DFT results

Task: estimate the DFT-r2SCAN result for bcc Mo Σ5 (001) twist grain boundary containing B (substitutional at a Mo site 0.8 Å from the GB plane, one solute per 0.99 nm²) (remark: this method missed its lab check).
Answer: impurity segregation energy, bulk Mo interstitial site as zero (negative = exothermic segregation) -2.60 eV